{"compound": "bare Co(0001) slab", "system": "surface Co atom (bonded to 9 Co, and to 2 C and Ru of the adsorbate; 0.3 Å above the adsorbate-free surface's top heavy atom) beside intact adsorbed RuCp2, coverage 1.19 per nm²", "method": "RPBE ΔSCF on r2SCAN+rVV10 geometries", "remark": "its lab check passed, but had no case like this; partly dissociated, with a bond stretched by over 18%; at best metastable, as a reacted form is lower; about the mean of a spin-split line", "ΔEB(Co 2p3/2) relative to the substrate line [eV]": -0.07}